| formula | symmetry | functional | mean distance from the Si site to its first shell of neighbours [Å] |
|---|---|---|---|
| Co2NiSi3 | C2/m | DFT (PBEsol) | 2.538 |